Relaxed structures from a DFT study of Si substituting for Al at the coincidence interface of RuAl(110) with Ti(0001)

They can include metastable forms and reference structures, such as a clean host or a free molecule. Learned potentials proposed many of the starting structures, and made any amorphous part.

A periodic cell (Al59Ru60SiTi72), relaxed in r2SCAN with the first 38 atoms held:
192
Lattice="8.9482 4.2182 0 -2.9827 12.6547 0 -0.1492 -0.9537 22.2344" pbc="T T T"
Ti 2.856 1.254 19.24
Ti 2.778 13.701 19.25
Ti -0.05 1.439 19.283
Ti -1.22 3.969 19.327
Ti 4.975 8.47 19.323
Ti 6.72 10.925 19.283
Ti 3.974 11.203 19.319
Ti 5.659 13.474 19.33
Ti 6.041 5.853 19.366
Ti 3.259 6.085 19.406
Ti 0.498 6.358 19.377
Ti 2.273 8.807 19.404
Ti -0.477 9.043 19.405
Ti 7.348 3.346 19.546
Ti 4.458 3.516 19.536
Ti 1.592 3.727 19.467
Ti 1.17 11.446 19.471
Ti -1.696 11.624 19.53
Ru 5.856 7.551 21.419
Ru 5.816 11.782 21.43
Ru -0.094 3.385 21.458
Ru 2.894 3.369 21.535
Ru -0.136 7.584 21.454
Ru 2.866 7.565 21.456
Ru -0.166 11.747 21.544
Ru 2.815 11.728 21.479
Ru -0.139 -0.886 21.566
Ru 5.859 3.344 21.566
Al 1.38 1.241 21.705
Al 4.337 1.221 21.696
Al -1.605 5.46 21.748
Al 4.301 13.88 21.736
Al 4.407 5.44 21.793
Al 7.379 5.45 21.752
Al 1.424 5.458 21.792
Al -1.681 9.682 21.786
Al 1.304 9.677 21.804
Al 4.324 9.673 21.759
Ru 0.034 2.188 1.523
Ru 3.001 2.178 1.506
Al 1.52 4.291 1.514
Al 4.5 4.285 1.538
Al 7.475 4.285 1.546
Ru 0.022 6.396 1.541
Ru 6.008 6.403 1.549
Al -1.488 8.502 1.497
Al 1.506 8.506 1.503
Al 4.501 8.509 1.494
Al 7.489 8.511 1.493
Ru 5.984 10.612 1.534
Al -1.483 12.724 1.54
Al 1.498 12.719 1.517
Al 4.477 12.718 1.494
Ru 2.985 14.822 1.516
Ru 5.958 14.823 1.542
Ru 3.02 6.398 1.561
Ru -0.004 10.61 1.563
Ru 2.997 10.611 1.553
Ru 0.012 0.059 3.633
Al 1.512 2.171 3.65
Al 4.484 2.168 3.647
Ru 0.021 4.282 3.62
Ru 3 4.279 3.631
Ru 5.981 4.277 3.635
Ru 0.009 8.494 3.615
Ru 2.998 8.498 3.614
Ru 5.987 8.502 3.612
Ru 0.009 12.711 3.629
Ru 2.991 12.709 3.62
Ru 5.972 12.71 3.614
Al -1.476 6.388 3.667
Al 1.508 6.389 3.672
Al 4.5 6.389 3.672
Al 7.482 6.39 3.661
Al -1.491 10.602 3.674
Al 1.498 10.602 3.677
Al 4.487 10.603 3.672
Al 4.477 14.821 3.66
Al 1.513 4.279 5.739
Al 4.489 4.276 5.743
Al 7.469 4.275 5.74
Al -1.484 8.492 5.721
Al 1.5 8.491 5.721
Al 4.485 8.494 5.714
Al 7.481 8.496 5.721
Al -1.491 12.711 5.735
Al 1.49 12.709 5.721
Al 4.478 12.708 5.717
Ru 0.013 2.173 5.758
Ru 2.996 2.171 5.757
Ru 0.012 6.385 5.776
Ru 3.002 6.384 5.772
Ru 5.981 6.387 5.766
Ru 0.004 10.597 5.78
Ru 2.987 10.596 5.78
Ru 5.977 10.601 5.776
Ru 2.99 14.821 5.759
Ru 5.971 14.818 5.77
Al 1.501 2.14 7.823
Al 4.476 2.164 7.846
Ru 5.977 8.483 7.825
Ru 2.967 12.698 7.832
Ru 5.965 12.7 7.838
Ru -0.005 0.046 7.88
Ru 0.053 4.275 7.884
Ru 2.986 4.278 7.914
Ru 5.981 4.272 7.875
Al -1.475 6.371 7.89
Al 1.512 6.393 7.866
Al 4.488 6.372 7.883
Al 7.475 6.381 7.858
Ru 0.007 8.487 7.858
Ru 2.987 8.482 7.853
Al -1.498 10.591 7.894
Al 1.486 10.588 7.904
Al 4.477 10.591 7.892
Ru -0.013 12.696 7.854
Al 4.473 14.809 7.866
Si 1.548 4.221 9.83
Al 4.502 8.454 9.846
Al 7.478 8.464 9.818
Al 1.435 12.713 9.845
Al 4.42 12.697 9.824
Al 4.549 4.262 9.911
Al 7.462 4.266 9.93
Al -1.519 8.456 9.854
Al 1.498 8.457 9.891
Al -1.524 12.709 9.891
Ru 2.966 2.192 10.044
Ru 0.045 2.213 10.052
Ru 6.001 6.409 10.101
Ru 2.955 14.783 10.068
Ru 5.936 14.766 10.133
Ru 0.048 6.29 10.161
Ru 2.974 6.316 10.174
Ru -0.022 10.575 10.203
Ru 2.973 10.59 10.186
Ru 5.965 10.565 10.162
Ti 4.409 2.05 12.075
Ti 1.521 2.226 12.092
Ti 7.584 6.579 12.098
Ti 4.311 14.515 12.119
Ti 0.276 4.753 12.178
Ti 4.751 6.798 12.237
Ti 6.426 9.193 12.218
Ti -1.797 10.054 12.24
Ti 5.459 11.919 12.22
Ti 2.679 12.175 12.221
Ti 3.076 4.557 12.279
Ti -0.75 7.365 12.283
Ti 3.707 9.504 12.264
Ti 0.985 9.813 12.322
Ti -0.136 12.382 12.28
Ti -0.033 -0.092 12.36
Ti 6.008 4.322 12.39
Ti 1.994 7.085 12.366
Ti 2.907 1.323 14.509
Ti 0.077 1.543 14.531
Ti 5.577 13.498 14.525
Ti 2.762 13.758 14.497
Ti 7.404 3.393 14.643
Ti 4.525 3.623 14.62
Ti 1.708 3.853 14.601
Ti -1.096 4.055 14.552
Ti 6.219 5.974 14.578
Ti 3.406 6.156 14.629
Ti 0.564 6.376 14.621
Ti 5.036 8.488 14.595
Ti 2.245 8.743 14.637
Ti -0.558 8.988 14.579
Ti 6.705 10.862 14.57
Ti 3.915 11.129 14.562
Ti 1.125 11.389 14.613
Ti -1.671 11.608 14.63
Ti 4.345 1.976 16.975
Ti 1.479 2.198 16.984
Ti 7.598 6.63 16.991
Ti 4.807 6.876 17.034
Ti -0.772 7.401 17.015
Ti 6.49 9.263 17.009
Ti 3.693 9.523 17.005
Ti 0.894 9.758 17.045
Ti -1.908 9.962 17.032
Ti 5.347 11.862 16.975
Ti 2.526 12.069 17.012
Ti 4.217 14.403 16.999
Ti -0.124 -0.176 17.092
Ti 5.98 4.265 17.114
Ti 3.155 4.504 17.112
Ti 0.349 4.774 17.064
Ti 2.017 7.14 17.068
Ti -0.285 12.27 17.066

A periodic cell (Al59Ru60SiTi72), relaxed in r2SCAN with the first 38 atoms held:
192
Lattice="8.9482 4.2182 0 -2.9827 12.6547 0 -0.1492 -0.9537 22.2344" pbc="T T T"
Ti 2.856 1.254 19.24
Ti 2.778 13.701 19.25
Ti -0.05 1.439 19.283
Ti -1.22 3.969 19.327
Ti 4.975 8.47 19.323
Ti 6.72 10.925 19.283
Ti 3.974 11.203 19.319
Ti 5.659 13.474 19.33
Ti 6.041 5.853 19.366
Ti 3.259 6.085 19.406
Ti 0.498 6.358 19.377
Ti 2.273 8.807 19.404
Ti -0.477 9.043 19.405
Ti 7.348 3.346 19.546
Ti 4.458 3.516 19.536
Ti 1.592 3.727 19.467
Ti 1.17 11.446 19.471
Ti -1.696 11.624 19.53
Ru 5.856 7.551 21.419
Ru 5.816 11.782 21.43
Ru -0.094 3.385 21.458
Ru 2.894 3.369 21.535
Ru -0.136 7.584 21.454
Ru 2.866 7.565 21.456
Ru -0.166 11.747 21.544
Ru 2.815 11.728 21.479
Ru -0.139 -0.886 21.566
Ru 5.859 3.344 21.566
Al 1.38 1.241 21.705
Al 4.337 1.221 21.696
Al -1.605 5.46 21.748
Al 4.301 13.88 21.736
Al 4.407 5.44 21.793
Al 7.379 5.45 21.752
Al 1.424 5.458 21.792
Al -1.681 9.682 21.786
Al 1.304 9.677 21.804
Al 4.324 9.673 21.759
Ru 0.04 2.201 1.522
Ru 3.009 2.191 1.506
Al 1.527 4.304 1.513
Al 4.509 4.298 1.538
Al 7.483 4.299 1.547
Ru 0.029 6.411 1.54
Ru 6.014 6.417 1.548
Al -1.48 8.515 1.496
Al 1.515 8.519 1.503
Al 4.51 8.522 1.494
Al 7.497 8.524 1.492
Ru 5.991 10.627 1.533
Al -1.476 12.738 1.54
Al 1.506 12.732 1.517
Al 4.485 12.731 1.494
Ru 2.993 14.836 1.516
Ru 5.965 14.837 1.542
Ru 3.027 6.412 1.561
Ru 0.003 10.624 1.565
Ru 3.004 10.626 1.554
Ru 0.026 0.084 3.637
Al 1.527 2.195 3.649
Al 4.5 2.193 3.648
Ru 0.036 4.308 3.619
Ru 3.015 4.305 3.628
Ru 5.995 4.303 3.635
Ru 0.024 8.52 3.615
Ru 3.015 8.524 3.614
Ru 6.002 8.528 3.611
Ru 0.024 12.736 3.63
Ru 3.006 12.736 3.621
Ru 5.988 12.736 3.614
Al -1.459 6.414 3.668
Al 1.522 6.416 3.67
Al 4.514 6.416 3.672
Al 7.498 6.416 3.661
Al -1.478 10.629 3.676
Al 1.514 10.628 3.676
Al 4.505 10.63 3.671
Al 4.491 14.847 3.661
Al 1.535 4.313 5.731
Al 4.506 4.312 5.739
Al 7.486 4.311 5.746
Al -1.462 8.532 5.721
Al 1.522 8.533 5.718
Al 4.514 8.534 5.714
Al 7.504 8.533 5.716
Al -1.47 12.744 5.744
Al 1.51 12.746 5.727
Al 4.507 12.748 5.719
Ru 0.035 2.199 5.758
Ru 3.017 2.199 5.755
Ru 0.039 6.425 5.776
Ru 3.018 6.425 5.771
Ru 6.002 6.424 5.763
Ru 0.028 10.637 5.779
Ru 3.013 10.641 5.777
Ru 6.004 10.644 5.777
Ru 3.012 14.857 5.763
Ru 5.988 14.858 5.774
Al 1.529 2.225 7.823
Al 7.502 6.419 7.847
Ru 3.021 8.537 7.834
Ru 6.024 8.539 7.828
Ru 3.009 12.753 7.829
Ru 0.044 0.087 7.918
Al 4.5 2.203 7.854
Ru 0.059 4.323 7.851
Ru 3.035 4.322 7.879
Ru 5.996 4.314 7.875
Al -1.442 6.429 7.896
Al 1.54 6.428 7.896
Al 4.518 6.43 7.871
Ru 0.033 8.534 7.854
Al -1.469 10.626 7.874
Al 1.517 10.646 7.894
Al 4.512 10.643 7.889
Ru -0.011 12.743 7.891
Ru 6 12.755 7.856
Al 4.503 14.866 7.881
Al 4.568 8.529 9.816
Al 7.562 8.518 9.842
Si -1.501 12.794 9.841
Al 1.513 12.764 9.827
Al 4.475 12.762 9.845
Al 1.572 4.312 9.892
Al 4.515 4.322 9.931
Al 7.429 4.32 9.911
Al -1.461 8.541 9.887
Al 1.548 8.54 9.856
Ru 0.06 2.182 10.041
Ru 2.985 2.163 10.046
Ru 3.059 6.476 10.137
Ru 6.041 6.463 10.074
Ru 2.99 14.834 10.094
Ru 0.061 6.429 10.188
Ru 3.01 10.638 10.163
Ru 6.012 10.622 10.171
Ru -0.007 10.709 10.175
Ru 6.011 14.904 10.182
Ti 4.394 2.014 12.09
Ti 1.502 2.166 12.077
Ti 7.565 6.55 12.09
Ti 4.689 6.734 12.139
Ti 6.333 9.128 12.217
Ti 3.568 9.37 12.211
Ti 2.595 12.099 12.23
Ti -0.205 12.329 12.174
Ti 4.264 14.446 12.189
Ti -0.02 -0.139 12.256
Ti 0.208 4.696 12.299
Ti 1.88 6.978 12.288
Ti -0.867 7.236 12.339
Ti 0.857 9.702 12.275
Ti -1.883 9.956 12.331
Ti 5.341 11.785 12.264
Ti 5.996 4.275 12.386
Ti 3.088 4.476 12.375
Ti 2.877 1.261 14.487
Ti 0.03 1.485 14.506
Ti 2.721 13.697 14.51
Ti 7.403 3.357 14.616
Ti 4.519 3.567 14.641
Ti 1.663 3.776 14.614
Ti -1.167 4.008 14.58
Ti 6.149 5.933 14.56
Ti 3.346 6.131 14.606
Ti 0.538 6.327 14.641
Ti 4.971 8.448 14.575
Ti 2.18 8.682 14.612
Ti -0.601 8.922 14.61
Ti 6.655 10.791 14.602
Ti 3.847 11.047 14.563
Ti 1.047 11.322 14.581
Ti -1.723 11.579 14.615
Ti 5.52 13.41 14.553
Ti 4.32 1.953 16.98
Ti 1.462 2.167 16.982
Ti 7.581 6.602 16.986
Ti 4.79 6.852 17.015
Ti -0.794 7.376 17.025
Ti 6.463 9.237 17.019
Ti 3.669 9.495 17.003
Ti 0.88 9.735 17.035
Ti -1.923 9.944 17.037
Ti 5.321 11.839 16.98
Ti 2.506 12.047 17.008
Ti 4.198 14.393 17.006
Ti -0.138 -0.196 17.086
Ti 5.972 4.245 17.112
Ti 3.14 4.489 17.116
Ti 0.33 4.747 17.081
Ti 2 7.123 17.061
Ti -0.299 12.249 17.052

A periodic cell (Al59Ru60SiTi72), relaxed in r2SCAN with the first 38 atoms held:
192
Lattice="8.9482 4.2182 0 -2.9827 12.6547 0 -0.1492 -0.9537 22.2344" pbc="T T T"
Ti 2.856 1.254 19.24
Ti 2.778 13.701 19.25
Ti -0.05 1.439 19.283
Ti -1.22 3.969 19.327
Ti 4.975 8.47 19.323
Ti 6.72 10.925 19.283
Ti 3.974 11.203 19.319
Ti 5.659 13.474 19.33
Ti 6.041 5.853 19.366
Ti 3.259 6.085 19.406
Ti 0.498 6.358 19.377
Ti 2.273 8.807 19.404
Ti -0.477 9.043 19.405
Ti 7.348 3.346 19.546
Ti 4.458 3.516 19.536
Ti 1.592 3.727 19.467
Ti 1.17 11.446 19.471
Ti -1.696 11.624 19.53
Ru 5.856 7.551 21.419
Ru 5.816 11.782 21.43
Ru -0.094 3.385 21.458
Ru 2.894 3.369 21.535
Ru -0.136 7.584 21.454
Ru 2.866 7.565 21.456
Ru -0.166 11.747 21.544
Ru 2.815 11.728 21.479
Ru -0.139 -0.886 21.566
Ru 5.859 3.344 21.566
Al 1.38 1.241 21.705
Al 4.337 1.221 21.696
Al -1.605 5.46 21.748
Al 4.301 13.88 21.736
Al 4.407 5.44 21.793
Al 7.379 5.45 21.752
Al 1.424 5.458 21.792
Al -1.681 9.682 21.786
Al 1.304 9.677 21.804
Al 4.324 9.673 21.759
Ru 0.041 2.204 1.521
Ru 3.009 2.194 1.505
Al 1.529 4.306 1.513
Al 4.509 4.3 1.538
Al 7.482 4.302 1.546
Ru 0.03 6.414 1.54
Ru 6.015 6.42 1.548
Al -1.478 8.517 1.498
Al 1.516 8.521 1.504
Al 4.51 8.524 1.496
Al 7.498 8.527 1.492
Ru 5.993 10.63 1.532
Al -1.476 12.741 1.538
Al 1.508 12.735 1.514
Al 4.487 12.733 1.493
Ru 2.994 14.838 1.516
Ru 5.965 14.839 1.542
Ru 3.027 6.415 1.56
Ru 0.003 10.627 1.564
Ru 3.005 10.628 1.553
Ru 0.025 0.089 3.632
Al 1.528 2.201 3.648
Al 4.5 2.199 3.649
Ru 0.039 4.313 3.619
Ru 3.017 4.31 3.631
Ru 5.995 4.307 3.636
Ru 0.026 8.525 3.618
Ru 3.015 8.529 3.617
Ru 6.006 8.532 3.612
Ru 0.026 12.742 3.625
Ru 3.009 12.741 3.618
Ru 5.989 12.741 3.615
Al -1.459 6.419 3.665
Al 1.524 6.422 3.669
Al 4.517 6.422 3.669
Al 7.501 6.421 3.659
Al -1.479 10.633 3.672
Al 1.515 10.633 3.675
Al 4.509 10.633 3.668
Al 4.492 14.852 3.661
Al 1.537 4.325 5.736
Al 4.509 4.321 5.747
Al 7.484 4.318 5.743
Al -1.458 8.537 5.729
Al 1.523 8.541 5.734
Al 4.521 8.54 5.717
Al 7.512 8.541 5.718
Al -1.472 12.753 5.727
Al 1.516 12.75 5.716
Al 4.505 12.752 5.721
Ru 0.04 2.213 5.758
Ru 3.016 2.213 5.756
Ru 0.039 6.437 5.772
Ru 3.025 6.438 5.767
Ru 6.008 6.432 5.761
Ru 0.021 10.639 5.773
Ru 3.02 10.641 5.769
Ru 6.008 10.649 5.776
Ru 3.011 14.863 5.763
Ru 5.99 14.859 5.774
Al 1.526 2.22 7.846
Al 7.507 6.433 7.848
Ru 6.039 8.551 7.829
Ru 0.012 12.756 7.835
Ru 3.003 12.756 7.832
Ru 0.022 0.095 7.866
Al 4.501 2.216 7.856
Ru 0.064 4.341 7.864
Ru 3.033 4.337 7.888
Ru 5.999 4.32 7.887
Al -1.431 6.448 7.898
Al 1.543 6.431 7.859
Al 4.53 6.442 7.859
Ru 0.056 8.55 7.902
Ru 3.017 8.547 7.873
Al -1.471 10.642 7.894
Al 4.516 10.648 7.884
Al 1.522 10.663 7.854
Ru 5.998 12.756 7.855
Al 4.5 14.864 7.882
Si 1.585 8.543 9.79
Al 4.619 8.537 9.824
Al 4.444 12.736 9.841
Al 1.467 12.758 9.828
Al 4.516 4.343 9.939
Al 7.476 4.316 9.912
Al 1.566 4.367 9.914
Al -1.497 8.544 9.893
Al 7.579 8.562 9.866
Al -1.497 12.757 9.864
Ru 0.049 2.23 10.057
Ru 2.996 2.213 10.056
Ru 3.065 6.536 10.094
Ru 6.047 6.46 10.069
Ru 2.984 10.581 10.138
Ru 2.983 14.831 10.098
Ru 0.115 6.549 10.159
Ru 0.049 10.623 10.15
Ru 6.022 10.626 10.182
Ru 5.974 14.839 10.186
Ti 4.387 1.994 12.084
Ti 1.505 2.17 12.069
Ti 7.559 6.554 12.084
Ti 4.68 6.713 12.122
Ti 1.851 6.959 12.208
Ti 6.302 9.11 12.245
Ti 3.559 9.35 12.206
Ti 0.844 9.605 12.194
Ti 2.58 12.064 12.219
Ti -0.195 12.29 12.243
Ti 4.259 14.433 12.181
Ti -0.046 -0.139 12.325
Ti 0.209 4.674 12.347
Ti -0.922 7.175 12.333
Ti -1.882 9.976 12.323
Ti 5.338 11.796 12.265
Ti 5.995 4.265 12.377
Ti 3.083 4.456 12.388
Ti 2.872 1.251 14.496
Ti 0.026 1.494 14.521
Ti 6.143 5.922 14.55
Ti 2.706 13.668 14.502
Ti 7.378 3.347 14.633
Ti 4.522 3.56 14.643
Ti 1.664 3.768 14.64
Ti -1.18 4.007 14.596
Ti 3.328 6.128 14.584
Ti 0.536 6.332 14.624
Ti 4.962 8.435 14.595
Ti 2.172 8.666 14.593
Ti -0.606 8.913 14.587
Ti 6.644 10.782 14.611
Ti 3.852 11.042 14.562
Ti 1.052 11.272 14.564
Ti -1.735 11.568 14.646
Ti 5.523 13.409 14.553
Ti 4.32 1.95 16.977
Ti 1.46 2.156 16.984
Ti 7.576 6.597 16.985
Ti 4.784 6.842 17.012
Ti 2 7.114 17.047
Ti -0.795 7.371 17.022
Ti 6.457 9.232 17.029
Ti 3.662 9.49 17.001
Ti 0.873 9.722 17.023
Ti -1.923 9.932 17.038
Ti 5.316 11.834 16.982
Ti 2.5 12.038 17.006
Ti 4.196 14.382 17.001
Ti -0.142 -0.203 17.096
Ti 5.971 4.24 17.116
Ti 3.14 4.485 17.118
Ti 0.326 4.744 17.085
Ti -0.294 12.241 17.058

A periodic cell (Al59Ru60SiTi72), relaxed in r2SCAN with the first 38 atoms held:
192
Lattice="8.9482 4.2182 0 -2.9827 12.6547 0 -0.1492 -0.9537 22.2344" pbc="T T T"
Ti 2.856 1.254 19.24
Ti 2.778 13.701 19.25
Ti -0.05 1.439 19.283
Ti -1.22 3.969 19.327
Ti 4.975 8.47 19.323
Ti 6.72 10.925 19.283
Ti 3.974 11.203 19.319
Ti 5.659 13.474 19.33
Ti 6.041 5.853 19.366
Ti 3.259 6.085 19.406
Ti 0.498 6.358 19.377
Ti 2.273 8.807 19.404
Ti -0.477 9.043 19.405
Ti 7.348 3.346 19.546
Ti 4.458 3.516 19.536
Ti 1.592 3.727 19.467
Ti 1.17 11.446 19.471
Ti -1.696 11.624 19.53
Ru 5.856 7.551 21.419
Ru 5.816 11.782 21.43
Ru -0.094 3.385 21.458
Ru 2.894 3.369 21.535
Ru -0.136 7.584 21.454
Ru 2.866 7.565 21.456
Ru -0.166 11.747 21.544
Ru 2.815 11.728 21.479
Ru -0.139 -0.886 21.566
Ru 5.859 3.344 21.566
Al 1.38 1.241 21.705
Al 4.337 1.221 21.696
Al -1.605 5.46 21.748
Al 4.301 13.88 21.736
Al 4.407 5.44 21.793
Al 7.379 5.45 21.752
Al 1.424 5.458 21.792
Al -1.681 9.682 21.786
Al 1.304 9.677 21.804
Al 4.324 9.673 21.759
Ru 0.038 2.194 1.523
Ru 3.005 2.184 1.506
Al 1.523 4.298 1.511
Al 4.505 4.291 1.538
Al 7.48 4.292 1.545
Ru 0.025 6.404 1.541
Ru 6.011 6.409 1.548
Al -1.485 8.508 1.497
Al 1.511 8.512 1.503
Al 4.505 8.515 1.494
Al 7.493 8.517 1.492
Ru 5.988 10.618 1.533
Al -1.482 12.73 1.539
Al 1.502 12.726 1.516
Al 4.482 12.723 1.492
Ru 2.989 14.829 1.517
Ru 5.96 14.829 1.543
Ru 3.024 6.404 1.561
Ru -0.001 10.616 1.563
Ru 3 10.619 1.553
Ru 0.017 0.07 3.636
Ru 0.031 4.293 3.618
Ru 3.006 4.288 3.628
Ru 5.99 4.286 3.634
Ru 0.016 8.507 3.614
Ru 3.006 8.51 3.614
Ru 5.995 8.513 3.611
Ru 0.014 12.726 3.627
Ru 3.002 12.725 3.618
Ru 5.977 12.722 3.615
Al 1.523 2.181 3.654
Al 4.491 2.18 3.653
Al -1.467 6.4 3.668
Al 1.516 6.402 3.67
Al 4.507 6.402 3.672
Al 7.49 6.402 3.66
Al -1.485 10.614 3.673
Al 1.505 10.615 3.675
Al 4.496 10.615 3.67
Al 4.48 14.834 3.665
Al 1.532 4.29 5.732
Al 4.501 4.316 5.718
Al 7.468 4.287 5.748
Al -1.474 8.508 5.72
Al 1.511 8.514 5.718
Al 4.5 8.511 5.713
Al 7.495 8.515 5.713
Al -1.477 12.729 5.736
Al 1.5 12.704 5.695
Al 4.484 12.731 5.722
Ru 0.027 2.183 5.753
Ru 3.032 2.184 5.789
Ru 0.031 6.405 5.776
Ru 3.007 6.403 5.775
Ru 5.995 6.403 5.767
Ru 0.011 10.615 5.781
Ru 3.002 10.62 5.779
Ru 5.988 10.622 5.774
Ru 2.973 14.84 5.792
Ru 5.979 14.835 5.766
Al 1.484 2.18 7.84
Si 4.485 2.182 7.816
Ru 0.052 4.299 7.842
Al 7.484 6.388 7.849
Ru 3.006 8.509 7.837
Ru 6.008 8.509 7.82
Ru 5.978 12.722 7.841
Ru 0.025 12.766 7.843
Ru 2.95 12.777 7.827
Ru 0.008 0.062 7.873
Ru 3.054 4.247 7.873
Ru 5.959 4.239 7.887
Al -1.457 6.4 7.888
Al 1.536 6.395 7.896
Al 4.506 6.39 7.875
Ru 0.021 8.509 7.854
Al -1.476 10.619 7.891
Al 1.502 10.623 7.893
Al 4.487 10.624 7.883
Al 4.516 14.832 7.868
Al 4.554 8.498 9.814
Al 7.541 8.492 9.826
Al 4.423 12.721 9.816
Al 1.573 4.289 9.874
Al 7.461 4.275 9.922
Al -1.494 8.492 9.865
Al 1.526 8.501 9.867
Al -1.508 12.722 9.874
Al 1.449 12.716 9.855
Ru 3.007 2.176 10.006
Al 4.513 4.319 9.955
Ru 2.944 14.81 10.026
Ru 0.042 2.19 10.055
Ru 3.044 6.447 10.146
Ru 6.032 6.431 10.077
Ru 5.948 14.783 10.142
Ru 0.041 6.379 10.19
Ru -0.005 10.612 10.193
Ru 2.992 10.613 10.162
Ru 5.988 10.592 10.158
Ti 4.402 2.042 12.057
Ti 1.515 2.199 12.061
Ti 7.575 6.577 12.096
Ti 4.292 14.496 12.106
Ti 4.713 6.758 12.161
Ti 6.371 9.169 12.207
Ti 3.632 9.414 12.22
Ti 5.404 11.876 12.221
Ti 2.642 12.134 12.223
Ti -0.036 -0.106 12.345
Ti 0.222 4.735 12.267
Ti 1.922 7.018 12.321
Ti -0.816 7.306 12.325
Ti 0.933 9.764 12.306
Ti -1.83 10.034 12.277
Ti -0.152 12.362 12.268
Ti 6.002 4.296 12.389
Ti 3.09 4.51 12.368
Ti 2.895 1.308 14.497
Ti 0.055 1.525 14.524
Ti 5.547 13.464 14.521
Ti 2.744 13.729 14.486
Ti 7.399 3.375 14.634
Ti 4.528 3.596 14.643
Ti 1.675 3.815 14.616
Ti -1.143 4.042 14.578
Ti 6.181 5.951 14.563
Ti 3.372 6.152 14.617
Ti 0.553 6.359 14.641
Ti 5.005 8.467 14.581
Ti 2.213 8.71 14.623
Ti -0.583 8.967 14.592
Ti 6.675 10.831 14.585
Ti 3.885 11.084 14.552
Ti 1.092 11.357 14.61
Ti -1.695 11.6 14.635
Ti 4.335 1.961 16.974
Ti 1.472 2.182 16.983
Ti 7.588 6.618 16.986
Ti 4.801 6.865 17.019
Ti -0.785 7.391 17.02
Ti 6.475 9.255 17.014
Ti 3.68 9.511 16.999
Ti 0.886 9.745 17.04
Ti -1.917 9.954 17.034
Ti 5.333 11.854 16.973
Ti 2.519 12.059 17.009
Ti 4.205 14.397 16.994
Ti -0.132 -0.186 17.095
Ti 5.978 4.258 17.114
Ti 3.146 4.497 17.118
Ti 0.338 4.761 17.077
Ti 2.01 7.133 17.066
Ti -0.292 12.261 17.063
